Calculated properties

Compound & Space group & System & Theory & Result \\
\hline
Al₂CuNi & Fm3̄m & - & HISS & DOS within ~0.2 eV of E_F 0.165 states/eV per atom; Fermi-surface average of v_F 14.17 10⁵ m/s \\
(101̄0) Cu₂Pt surface & P3̄m1 & 4.6 Å slab & DFT-r2SCAN & vacuum work function 5.2 eV \\